Calculations on monoclinic ScInP<sub>2</sub>O<sub>8</sub> in C2/m, monoclinic with HSE yield a formation energy per atom of -2.57 eV atom⁻¹.